* titanium dioxide-II (010), 11.0 Å film: MACE-MPA-0 (machine-learned potential) surface energy 0.8 J/m² [lab value: TiO2 (rutile, P42/mnm): mean surface energy 2.2 J/m² (anhydrous surface)]
* MnP-type nickel germanide (100), 5.3 Å film: r2SCAN (remark: doubtful: it includes the strain energy of another functional's geometry) surface energy 1.8 J/m²
* monoclinic zinc metasilicate (100) (C2/m), 11.8 Å film: PBEsol+D3(BJ) (remark: doubtful: it includes the strain energy of another functional's geometry) surface energy 2.1 J/m²
* tetragonal Ru₃Ga (100) (I4/mmm), 5.6 Å film: PBEsol surface energy 2.8 J/m²
* ScCuSi (P-62m), (10-10) surface, 5.5 Å film: PBEsol surface energy 2.1 J/m²
* trigonal CdHgSeTe (112̄0) (P3m1), 6.8 Å film: PBE surface energy 0.1 J/m²
* rhombohedral HgMgSeTe (112̄0) (R3m), 13.5 Å film: MACE-MPA-0+D3(BJ) (machine-learned potential) surface energy 0.3 J/m²
* hexagonal Mn₃Ir (0001) (P6₃/mmc), 8.0 Å film: LDA (remark: doubtful: it includes the strain energy of another functional's geometry) surface energy 3.5 J/m²
* hexagonal AgAl (112̄0) (P6̄m2), 8.9 Å film: PBE surface energy 0.9 J/m²
* magnesium oxide (001), 10.5 Å film: PET-OMat-S (machine-learned potential) surface energy 0.9 J/m² [lab value: surface energy 1.2 J/m² (rock-salt, (001) face)]
* orthorhombic NbW (010) (Cmmm), 11.3 Å film: r2SCAN+SOC surface energy 2.8 J/m²
* trigonal tin dioxide (0001) (P3₁21), 10.4 Å film: PET-MAD-S 1.6 (machine-learned potential) surface energy 0.6 J/m²
* B2 cobalt monosilicide (110), 7.8 Å film: PBEsol surface energy 1.1 J/m²
* rhombohedral CsKBr₂ (112̄0) (R3̄m), 9.9 Å film: PBE+D3(BJ) (remark: doubtful: it includes the strain energy of another functional's geometry) surface energy 0.3 J/m²
* γ-TiAl (P4/mmm), (101) surface, 6.9 Å film: PET-MAD-S 1.6 (machine-learned potential) surface energy 1.9 J/m²
* orthorhombic ZrSi₃O₈ (100) (Cmmm), 9.1 Å film: rSCAN (remark: doubtful: it includes the strain energy of another functional's geometry) surface energy 1.3 J/m²
* orthorhombic Ba₂GeSi (010) (Amm2), 7.5 Å film: PBEsol surface energy 0.9 J/m²
* rhombohedral Fe₂TeSe (112̄0) (R3̄m), 3.6 Å film: RPBE (remark: doubtful: it includes the strain energy of another functional's geometry) surface energy -0.1 J/m²
* rhombohedral CdCuSe₂ (112̄0) (R3m), 8.0 Å film: PBE (remark: doubtful: it includes the strain energy of another functional's geometry) surface energy 0.2 J/m²
* cubic MgNi₂Ga (110) (Fm3̄m), 8.3 Å film: r2SCAN surface energy 1.3 J/m²
* trigonal CdZnTe₂ (112̄0) (P3m1), 9.0 Å film: PBE+D4 surface energy 0.3 J/m²
* trigonal HgSiN₂ (112̄0) (P3m1), 6.3 Å film: LDA (remark: doubtful: it includes the strain energy of another functional's geometry) surface energy 0.6 J/m²
* B2 MgY (110) (Pm3̄m), 8.1 Å film: PBE surface energy 0.9 J/m²
* rhombohedral LiAgCl₂ (112̄0) (R3m), 4.0 Å film: PBEsol surface energy 0.1 J/m²